{"formula": "Na2SiTeO6", "sg": "R3", "xc": "r2SCAN+rVV10", "density ρ [g/cm³]": 4.40, "E_coh [eV per atom]": 4.70}
{"formula": "Mo4AuN2", "sg": "P63/mmc", "xc": "r2SCAN meta-GGA", "density ρ [g/cm³]": 11.36, "E_coh [eV per atom]": 5.30, "DOS at the Fermi level [per eV per atom]": 0.624}
{"formula": "Cu3Ga2Al9O18", "sg": "P-1, no. 2", "xc": "r2SCAN meta-GGA", "density ρ [g/cm³]": 4.55, "ΔE vs. competing phases [meV/atom]": 47, "E_coh [eV per atom]": 5.83}
{"formula": "Ba7BiCu4Ir4O24", "sg": "P1, no. 1", "xc": "HSE06 hybrid DFT", "density ρ [g/cm³]": 8.04, "ΔE vs. competing phases [meV/atom]": 32}
{"formula": "zirconium nitride (ZrN)", "sg": "P6_3/mmc, no. 194", "xc": "DFT-LDA", "density ρ [g/cm³]": 7.55, "ΔE vs. competing phases [meV/atom]": -110, "DOS at the Fermi level [per eV per atom]": 0.12, "experiment": "ZrN (cubic, Fm-3m): density = 7.35 g/cm³ (theoretical density)"}
{"formula": "SbAs2I9", "sg": "P1, no. 1", "xc": "r2SCAN+rVV10", "density ρ [g/cm³]": 5.06, "ΔE vs. competing phases [meV/atom]": 5, "E_coh [eV per atom]": 2.08}
{"formula": "CrNb4S4", "sg": "I4/m, no. 87", "xc": "r2SCAN meta-GGA", "density ρ [g/cm³]": 6.14, "ΔE vs. competing phases [meV/atom]": 102, "E_coh [eV per atom]": 5.48, "DOS at the Fermi level [per eV per atom]": 0.41}
{"formula": "NdNiGe3", "sg": "I4mm", "xc": "r2SCAN meta-GGA", "density ρ [g/cm³]": 7.61, "ΔE vs. competing phases [meV/atom]": 63, "DOS at the Fermi level [per eV per atom]": 0.21}
{"formula": "ZnHfTeO6", "sg": "P312, no. 149", "xc": "r2SCAN meta-GGA", "density ρ [g/cm³]": 7.26, "ΔE vs. competing phases [meV/atom]": 160, "E_coh [eV per atom]": 5.00}
{"formula": "pyrochlore lanthanum stannate", "xc": "r2SCAN meta-GGA", "density ρ [g/cm³]": 6.74, "ΔE vs. competing phases [meV/atom]": -120, "E_coh [eV per atom]": 5.90}
{"formula": "PrNdF6", "sg": "P321, no. 150", "xc": "r2SCAN meta-GGA", "density ρ [g/cm³]": 6.37, "ΔE vs. competing phases [meV/atom]": 1}
{"formula": "Li2Mg5Ti3O5N3F2", "sg": "P4/mmm, no. 123", "xc": "r2SCAN meta-GGA", "density ρ [g/cm³]": 3.97, "ΔE vs. competing phases [meV/atom]": 47, "E_coh [eV per atom]": 5.46, "DOS at the Fermi level [per eV per atom]": 0.12}
{"formula": "NbSi2", "sg": "Cmcm", "xc": "r2SCAN meta-GGA", "density ρ [g/cm³]": 5.50, "E_coh [eV per atom]": 5.65, "DOS at the Fermi level [per eV per atom]": 0.384, "experiment": "NbSi2 (C40, P6222): density = 5.66 g/cm³"}
{"formula": "Bi2Sb2Te7", "sg": "R-3m", "xc": "r2SCAN+D4", "density ρ [g/cm³]": 6.96, "DOS at the Fermi level [per eV per atom]": 0.407}
{"formula": "Ba2BiNbO6", "sg": "Cmc2_1, no. 36", "xc": "r2SCAN meta-GGA", "density ρ [g/cm³]": 5.67, "E_coh [eV per atom]": 5.64}
{"formula": "Sc5Pd4Pt5ZnSn4", "sg": "I-4", "xc": "DFT-LDA", "density ρ [g/cm³]": 11.14, "ΔE vs. competing phases [meV/atom]": 33, "DOS at the Fermi level [per eV per atom]": 0.50}